At the r2SCAN molecular dynamics level, the recoil ejection of Si from the surface of initially bare β-Si3N4(10-10), then modified (2 N replaced by 3 O: 6.0 per nm²) (kick along the outward normal to the Si atom, which has 4 Si-O bonds to the surface and lies 2.42 Å below the highest atom, 1.32 nm² cell at 0 K) (remark: not checked against measurements) shows an estimated asymptotic outward kinetic energy of Si for an initial recoil energy of 26.19 eV of 0.16 eV and an estimated asymptotic outward kinetic energy of Si for an initial recoil energy of 29.26 eV of 4.72 eV.